First-principles data

HSE06 ΔSCF on r2SCAN+rVV10 geometries gives an N atom (bonded to 2 C and Hf, and to Hf of the surface; one of 2 alike) of intact adsorbed HfCp(NMe2)3 on non-crystalline HfO$_{2}$ carrying 6.7 fluorine atoms per nm² of surface (coverage 0.84 per nm²) (remark: its lab check passed, but had no case like this; one small patch, and a learned potential made the glass; the surface is metastable, as it has a lower form) an E$_{B}$(N 1s) (adsorbate-free surface E$_{vac}$ = 0, calibrated to one experimental line) of 404.01 eV.
PBEsol ΔSCF on r2SCAN+rVV10 geometries gives a surface N atom (bonded to 2 H, and to O of the adsorbate; accepting an H bond from N, donating an H bond to N; 0.5 Å above the adsorbate-free surface's top heavy atom) beside reacted atomic O (turned into H2NO (with NH2 from the slab, on Ga)) on GaN(10-10) with 1 ML of NH$_{2}$ on Ga and 1 ML of H on N (1 ML = one per top-layer atom of that element) (coverage 1.01 per nm²) (remark: its lab check passed, but had no case like this; other products may be lower) an E$_{B}$(N 1s) (adsorbate-free surface E$_{vac}$ = 0, calibrated to one experimental line) of 404.21 eV and a nitrogen 1s core-electron binding energy shift (ΔCEBE) from the same level in the substrate of 2.98 eV.